Computed values

We ran HSE on a (010)-oriented surface of Cu2GeO3 (Cc, no. 9) (d_slab = 15.9 Å) (remark: doubtful: the cells may differ in a second way, such as a distortion that only some of them made, so their differences needn't come from the stated change) and found that its film thickness t from the outermost nuclear positions is 14.48 Å. We ran r²SCAN on a (110)-oriented surface of Zn5ScMg4 (P4/mmm, no. 123) (d_slab = 9.2 Å) (remark: doubtful: the cells may differ in a second way, such as a distortion that only some of them made, so their differences needn't come from the stated change) and found that its film thickness t from the outermost nuclear positions is 7.430 Å.